Simulation summary

formula & space group & case & functional & remark & Voronoi spin population of the atom [electrons] \\
\hline
4H-SiC & - & complex of a magnesium-for-silicon substitution and a silicon-on-carbon antisite defect, 4H polytype, charge +3, spin 1/2, on the quasi-cubic site of C and the quasi-cubic site of Si, about Cs symmetry, nucleus: Mg with 3 C at 2.15 to 2.52 Å and 3 Si at 2.37 to 2.39 Å, part of the defect, 2.37 Å from the atom with the most spin & DD-PBE0 on HSE06 geometries & - & 0.132 \\
α-Al2O3 & R-3c & Y on Al's site next to interstitial H, charge 0, spin 1/2, about C1 symmetry, nucleus: Al with 6 O at 1.87 to 1.97 Å and 1 H at 1.91 Å, 1.91 Å from the atom with the most spin & PBEsol on HSE06 geometries & this charge is never the stable one & 0.007 \\
GaAs & - & vanadium-for-gallium substitution, charge -1, spin 3/2, about C3v symmetry, nucleus: Ga with 4 As at 2.42 to 2.46 Å, 3.93 Å from the atom with the most spin, mean of 3 alike & r²SCAN on HSE06 geometries & - & 0.008 \\
GaP & - & complex of a zinc-for-gallium substitution and the hydrogen interstitial, charge -1, spin 1/2, about Cs symmetry, nucleus: P with 4 Ga at 2.36 to 2.38 Å, 2.38 Å from the atom with the most spin & r²SCAN on HSE06 geometries & this charge is never the stable one & 0.055 \\
AlN & - & complex of a germanium-for-aluminum substitution and a titanium-for-aluminum substitution, charge -1, spin 1/2, about Cs symmetry, nucleus: Ti with 4 N at 1.88 to 2.20 Å and 1 Ge at 2.62 Å, part of the defect and with the most spin & r²SCAN on HSE06 geometries & - & 0.799 \\
Si & - & complex of a substitutional bismuth impurity and a substitutional zinc impurity, charge 0, spin 1/2, about Cs symmetry, nucleus: Si with 4 Si at 2.35 to 2.36 Å, 3.76 Å from the atom with the most spin & r²SCAN on HSE06 geometries & probably depends on the cell's size & 0.029 \\
monoclinic HfO$_2$ & P2$_1$/c & complex of an aluminum-for-hafnium substitution and an indium-for-hafnium substitution, charge -1, spin 1/2, about C1 symmetry, nucleus: Hf with 7 O at 2.07 to 2.21 Å, 3.13 Å from the atom with the most spin & PBEsol on HSE06 geometries & this charge is never the stable one & -0.003 \\
monoclinic ZrO$_2$ & P2$_1$/c & complex of a niobium-for-zirconium substitution and an oxygen self-interstitial, charge -2, spin 1/2, about C1 symmetry, nucleus: Nb with 8 O at 2.04 to 2.39 Å, part of the defect and with the most spin & PBEsol on HSE06 geometries & - & 0.667 \\